DFT results

1. Al1 Rb1 Si1 (P-6m2, #187): WC (remark: without LO-TO splitting) ω_max(Γ) 436 1/cm
2. Pt2CuIn (Fm-3m): PBEsol frequency of the lowest Γ-point optical mode (negative values denote imaginary frequencies) 94.61 1/cm
3. Rb2VF4 (I4/mmm), -1% biaxial strain in the (001) plane: PBEsol magnetization M 0.00 Bohr magnetons per atom
4. Hf2 In1 Pd1 (P4/mmm, #123): PBEsol bulk resistivity at room temperature 28.2 μΩ·cm
5. zinc-blende CdTe (F-43m), +4.5% uniaxial strain along [110]: PET-OMat-S (machine-learned potential) (remark: doubtful) lattice thermal conductivity at 300 K, averaged over x, y and z 4.835 W m⁻¹ K⁻¹, lattice thermal conductivity (κxx + κyy + κzz)/3 at 300 K with one isotope per element 4.909 W m⁻¹ K⁻¹ [lab value: unstrained CdTe (F-43m): thermal conductivity = 6.28 W/(m K) (lattice part)]
6. In1 V3 (Pm-3n, #223), pressure: 6 GPa: MACE-MPA-0 (machine-learned potential) (remark: without LO-TO splitting) ω_max(Γ) 209 1/cm
7. Co1 Ga1 Sr1 (P4/nmm, #129): r2SCAN product of resistivity and electron mean free path along the c direction 34.82 10⁻¹⁶ Ω m²
8. Ag1 F6 Rb2 Rh1 (Fm-3m, #225), constrained to the Cs2AgRhF6 lattice: PBEsol (remark: doubtful) low-frequency dielectric constant 11.0
9. La3 O12 Si2 Y2 (C2/m, #12): PBEsol electronic density of states near the Fermi level (within about 0.4 eV) 0.560 states/eV per atom, Voigt–Reuss–Hill shear modulus 62.91 GPa, Hill-averaged Young's modulus 166.4 GPa, largest normal-mode wavenumber at the simulation cell's Brillouin-zone center 686.5 1/cm, ν_VRH 0.323, vL (polycrystal) 6.572 km/s
10. Al1 As2 In3 P2 (P3m1, #156), uniaxial strain ∥ [1-100]: -4.5%: GFN1-xTB (tight binding) strain energy 8.655 meV per atom, stress along the uniaxial loading direction (positive for tension) -2.140 GPa
11. SrSc2In3 (P4/mmm): PBEsol bulk modulus K 54 GPa
12. O4 V1 Y1 (Cmcm, #63): r2SCAN computed bandgap energy 3.70 eV [lab value: O4 V1 Y1 (I41/amd): band gap = 3.7 eV (host lattice of activated phosphor)]